{"compound": "O7Ta2Th", "space_group": "C2/m, #12", "method": "HSE06", "total magnetic moment per atom [Bohr magnetons per atom]": 0.00}
{"compound": "cristobalite-type boron arsenate", "method": "MPB, on r²SCAN with the gap of HSE06", "minimum pitch between two waveguides at 450 nm [nm]": 1457}
{"compound": "InMg2N4P", "space_group": "Pmn21, #31", "method": "TASK", "calculated E_gap [eV]": 3.07}
{"compound": "B2O6Pb3", "space_group": "C2/m, #12", "system": "gap: own", "method": "r²SCAN+rVV10, with independent particles", "largest principal refractive index in the long-wavelength limit": 2.25, "effective single-oscillator energy [eV]": 6.2}
{"compound": "AlMn5", "space_group": "C2/m, #12", "method": "r2SCAN", "total magnetic moment per atom [Bohr magnetons per atom]": 0.00}
{"compound": "Mn2Pd4AlSn", "space_group": "R-3m", "method": "r2SCAN", "calculated E_gap [eV]": 0.00}
{"compound": "TaTi", "space_group": "P4/nmm, #129", "method": "PBEsol", "crystallographic density Dx [g cm⁻³]": 11.08, "energy relative to competing phases [meV per atom]": 73, "DOS at the Fermi level [per eV per atom]": 1.84}
{"compound": "AgLiO", "space_group": "I4/mmm, #139", "method": "r2SCAN", "total magnetic moment per atom [Bohr magnetons per atom]": 0.00}
{"compound": "Mn3O4", "space_group": "I41/amd", "system": "temperature: 300", "expt.": "thermal conductivity 7.23 W/(m K) (ceramic, 310.9 K, bulk density 4.21 g/cm3), thermal conductivity 7.23 W/(m K) (ceramic, 310.9 K, bulk density 4.21 g/cm3, not fully dense)", "method": "HSE06", "remark": "without scattering by spins", "maximum directional lattice thermal conductivity κ_lat at T = 300 K (BTE with HSE06 force constants) [W/mK]": 15.52, "isotropic average of κl at 300 K in the absence of isotopic disorder (HSE06 Boltzmann transport calculation) [W/mK]": 12.99, "a-axis lattice thermal conductivity at 300 K (BTE, HSE06) [W/mK]": 15.52, "HSE06-BTE κl ∥ b at 300 K [W/mK]": 15.52, "BTE-predicted c-direction phonon thermal conductivity κph at 300 K in HSE06 [W/mK]": 7.91}
{"compound": "BInNb2", "space_group": "P63/mmc, #194", "method": "r2SCAN", "ΔEf [eV per atom]": -0.47}
{"compound": "MgCd4S5", "space_group": "I-4", "method": "r²SCAN+rVV10", "ΔEf [eV per atom]": -0.95}
{"compound": "Mg4Te3Se", "space_group": "P-4m2", "system": "temperature: 300", "method": "HSE06", "maximum directional lattice thermal conductivity κ_lat at T = 300 K (BTE with HSE06 force constants) [W/mK]": 11.97, "isotropic average of κl at 300 K in the absence of isotopic disorder (HSE06 Boltzmann transport calculation) [W/mK]": 11.86, "four-phonon scattering fraction for heat-carrying phonons at 300 K (BTE, HSE06) [%]": 15.5, "cutoff MFP giving half of the total lattice thermal conductivity at 300 K by the BTE with the HSE06 hybrid functional [nm]": 119.6, "a-axis lattice thermal conductivity at 300 K (BTE, HSE06) [W/mK]": 11.97, "HSE06-BTE κl ∥ b at 300 K [W/mK]": 11.97}